Computed values

Crystal	Space group	System	Method	Result	measured
triniobium aluminide (Nb₃Al)	P4/mmm, No. 123	-	r2SCAN	lattice parameter a 3.395 Å; c lattice constant 6.048 Å; theoretical density 7.282 g/cm3; mean NN distance 2.833 Å	Nb3Al (Pm-3n): density = 7.272 g/cm³ (X-ray)
Ti₂TaSiGe₅	C2, No. 5	-	r2SCAN	lattice parameter a 4.896 Å; unit-cell parameter b 8.458 Å; c lattice constant 6.750 Å; theoretical density 7.935 g/cm3; mean NN distance 2.637 Å; β (conventional cell) 90.05 degrees	-
copper cyanide (CuCN)	P6mm, No. 183	-	r2SCAN	lattice parameter a 3.378 Å; c lattice constant 4.783 Å; theoretical density 3.146 g/cm3; mean NN distance 1.378 Å; min. N–1NN distance 1.163 Å; distance from nitrogen to the furthest atom in its first coordination sphere 1.163 Å	CuCN (phase not stated): density = 2920 kg/m³, or 2.92 g/cm³ (298 K)
MgSn₂O₃	C2/m, No. 12	(001)-plane biaxial strain: -3%	HSE06+D3	lattice parameter a 9.522 Å; unit-cell parameter b 5.225 Å; c lattice constant 8.176 Å; theoretical density 5.414 g/cm3; mean NN distance 2.045 Å; min. Mg–1NN distance 1.989 Å	-
Sn₅Ge₁₀Pb	P3m1, No. 156	(0001)-plane biaxial strain: +2%	r2SCAN	lattice parameter a 4.344 Å; c lattice constant 27.93 Å; theoretical density 5.555 g/cm3; mean NN distance 2.582 Å; min. Ge–1NN distance 2.447 Å; distance from germanium to the furthest atom in its first coordination sphere 2.757 Å	-
Ga2Al5P7	R3m	+1% uniaxial strain along [11-20]	HSE06	lattice parameter a 3.865 Å; c lattice constant 66.14 Å; theoretical density 2.841 g/cm3; mean NN distance 2.366 Å; min. P–1NN distance 2.365 Å; distance from phosphorus to the furthest atom in its first coordination sphere 2.375 Å	-
stannic bromide (SnBr₄)	C2/c, No. 15	at a pressure of 8 GPa	HSE06+D3	lattice parameter a 11.52 Å; unit-cell parameter b 5.040 Å; c lattice constant 10.07 Å; theoretical density 5.553 g/cm3; mean NN distance 2.418 Å; ⟨d⟩ from the Sn site to its 4 NNs 2.418 Å	SnBr4 (P21/c) at ambient pressure: density = 3.7 g/cm³ (298 K)
BaSrAgBi	F-43m	-	r2SCAN	lattice parameter a 8.233 Å; theoretical density 6.450 g/cm3; mean NN distance 3.565 Å; min. Sr–1NN distance 3.565 Å; distance from strontium to the furthest atom in its first coordination sphere 3.565 Å	-
B1 strontium monoxide	-	-	HSE06	lattice parameter a 5.166 Å; theoretical density 4.992 g/cm3; mean NN distance 2.583 Å; min. O–1NN distance 2.583 Å; distance from oxygen to the furthest atom in its first coordination sphere 2.583 Å	a = 5.16 Å (cubic), density = 5.1 g/cm³ (rock-salt)
rock-salt lead monotelluride	-	-	HSE06	lattice parameter a 6.517 Å; theoretical density 8.033 g/cm3; mean NN distance 3.259 Å; min. Pb–1NN distance 3.259 Å; distance from lead to the furthest atom in its first coordination sphere 3.259 Å	a = 6.439 Å (rock-salt), density = 8.2 g/cm³ (rock salt, 300 K)
Fe₂Pt₂PdNi₂	C2/m, No. 12	-0.5% strain applied along the [001] axis	PBEsol	lattice parameter a 8.196 Å; unit-cell parameter b 3.744 Å; c lattice constant 5.881 Å; theoretical density 13.51 g/cm3; mean NN distance 2.554 Å; min. Pd–1NN distance 2.601 Å	-
Ti2Se3	P21/m	-	r2SCAN	lattice parameter a 6.497 Å; unit-cell parameter b 3.610 Å; c lattice constant 9.087 Å; theoretical density 5.352 g/cm3; mean NN distance 2.538 Å; β (conventional cell) 104.4 degrees	-
Sn3Br2I4	P-3m1	at 6 GPa	r2SCAN+rVV10	lattice parameter a 4.120 Å; c lattice constant 19.37 Å; theoretical density 5.970 g/cm3; mean NN distance 3.001 Å; min. Br–1NN distance 2.903 Å; distance from bromine to the furthest atom in its first coordination sphere 2.903 Å	-
sodium hydroselenide (NaHSe)	P4/nmm, No. 129	-	rev-vdW-DF2	lattice parameter a 5.575 Å; c lattice constant 4.150 Å; theoretical density 2.651 g/cm3; mean NN distance 1.975 Å; minimum nearest-neighbour distance for Na 2.955 Å	-
Hf2NbAl	Cmcm	-3% uniaxial strain along [001]	r2SCAN	lattice parameter a 6.453 Å; unit-cell parameter b 9.976 Å; c lattice constant 4.742 Å; theoretical density 10.38 g/cm3; mean NN distance 2.898 Å; min. Hf–1NN distance 2.887 Å	-
Ti₄SnC₂Se	P6̄m2, No. 187	at a pressure of 5 GPa	r2SCAN	lattice parameter a 3.185 Å; c lattice constant 12.56 Å; theoretical density 6.216 g/cm3; mean NN distance 2.293 Å; min. Sn–1NN distance 2.923 Å; distance from tin to the furthest atom in its first coordination sphere 3.185 Å	-